Calculated properties

1. initially adsorbate-free W(110) slab with O added at an areal density of 4.7 nm⁻², recoil ejection of W from the surface, kick along the outward normal to W, 10 W-W and 2 W-O bonds to the surface, 1.15 Å below the highest atom, 0.85 nm² cell at 0 K, one trajectory at 12.58 eV recoil: r²SCAN molecular dynamics vertical rise Δz of W at 15.43 fs 0.54 Å, vertical rise Δz of W at 32.27 fs 1.08 Å, vertical rise Δz of W at 47.24 fs 1.52 Å, vertical rise Δz of W at 68.24 fs 2.07 Å, vertical rise Δz of W at 89.24 fs 2.54 Å, vertical rise Δz of W at 116.24 fs 3.04 Å